cubic cesium antimonide, uniaxially strained by -1.2% along [110] by GGA-PBE → mean electron effective mass 0.19 electron masses
La3Y3TaNbO14 [P1], +1.6% biaxial strain in the (001) plane by SCAN (remark: doubtful) → mean electron effective mass 1.76 electron masses
In$_{2}$TeS [Fmmm] by r2SCAN meta-GGA (remark: doubtful: the gap is so narrow that the bands may be inverted) → mean electron effective mass 0.55 electron masses
LaTa3O9 [C2/m], +2% uniaxial strain along [010] by r2SCAN meta-GGA (remark: doubtful) → mean electron effective mass 0.49 electron masses
delafossite CuAlO2 [R-3m], +1.6% biaxial strain in the (0001) plane by r2SCAN meta-GGA → mean electron effective mass 0.71 electron masses
Cd2HgF6 [P-3m1], +1.5% biaxial strain in the (0001) plane by GGA-PBEsol → mean electron effective mass 0.37 electron masses
Li$_{5}$PS$_{4}$Cl$_{2}$ [Amm2], +1% (001) biaxial strain, out-of-plane dimension fixed by GLLB-SC → mean electron effective mass 1.24 electron masses
PbGe$_{3}$Se$_{4}$ [Pm], +3% (001) biaxial strain by GLLB-SC (remark: doubtful) → mean electron effective mass 0.33 electron masses